{"formula": "Zn2SnSiAs4", "sg": "I-4", "xc": "DFT-r2SCAN", "Zn-projected mean phonon frequency [cm^-1]": 147, "Sn-projected mean phonon frequency [cm^-1]": 139, "Si-projected mean phonon frequency [cm^-1]": 333, "As-projected mean phonon frequency [cm^-1]": 178}
{"formula": "orthorhombic VScO4", "sg": "Cmcm, no. 63", "case": "mobile holes (h⁺)", "xc": "r2SCAN + spin-orbit coupling", "peak τ-scaled power factor σS²/τ at 300 K [×10¹⁰ W/(m K² s)]": 22, "peak τ-scaled power factor σS²/τ at 600 K [×10¹⁰ W/(m K² s)]": 40, "peak τ-scaled power factor σS²/τ at 900 K [×10¹⁰ W/(m K² s)]": 49}